Computed values

With scalar-relativistic r²SCAN, we obtain for an isolated pair of neutral Na and Kr atoms (lowest electronic state found, spin-unrestricted) a ⟨S²⟩ at 0.2 Å of 3.75, a ⟨S²⟩ at 0.25 Å of 3.75, a ⟨S²⟩ at 0.3 Å of 3.75, a ⟨S²⟩ at 0.35 Å of 0.75, a ⟨S²⟩ at 0.4 Å of 0.75 and a ⟨S²⟩ at 0.45 Å of 0.75.
Calculations on Ru on the Li site (Ru<sub>Li</sub>) in LiNbO3-type lithium metatantalate (Δμ<sub>i</sub> = 0 for all elements, relative to the elemental phases) with HSE06 (remark: a hybrid suits this metal reservoir poorly; not checked against measurements) yield a defect formation energy E^f for a mid-gap Fermi level of 2.87 eV, a preferred defect charge q with the electron chemical potential at mid-gap of 2 e, an E<sub>f</sub>(q = +4, E<sub>F</sub> = E<sub>VBM</sub>) of -6.89 eV, an E<sub>f</sub>(q = +3, E<sub>F</sub> = E<sub>VBM</sub>) of -5.10 eV, an E<sub>f</sub>(q = +2, E<sub>F</sub> = E<sub>VBM</sub>) of -2.62 eV and an E<sub>f</sub>(q = +1, E<sub>F</sub> = E<sub>VBM</sub>) of 0.43 eV.
Calculations on SiO_ads → O_ads + Si_ads on the (111) surface of iridium with r²SCAN+rVV10//rev-vdW-DF2 (remark: the same calculation in rev-vdW-DF2 missed its lab check) yield an intrinsic activation energy of the surface step, from the adsorbed reactant of 1.47 eV and a transition-state energy referenced to the vapor-phase reactant of -2.02 eV.
Calculations on the reaction iPrOH → C3H7O* + H* (by C-H scission; iPrOH = isopropanol) on clean Ru(0001) (slab cell with a surface area of 1.01 nm²) with r²SCAN+rVV10 yield a d<sub>TS</sub>(C–H) of the bond cleaved in the reaction of 1.53 Å and a lower limit on the imaginary-mode wavenumber at the TS of 998 cm⁻¹.